With HSE06 on r²SCAN geometries, we obtain for a Zn atom (bonded to 4 O; 3.84 Å from the defect) at an O vacancy (charge +2; the missing O was bonded to 2 In and 1 Zn; nearest metals Zn at 2.0 Å, In at 2.5 Å, In at 2.6 Å, Zn at 2.8 Å and Zn at 3.0 Å) in amorphous InGaZnO4 generated with a cooling rate of 270 K/ps (remark: such values missed their lab check; a learned potential made the glass; includes a lasting rearrangement of the glass) a quadrupole coupling C_Q of ⁶⁷Zn of -29.0 MHz.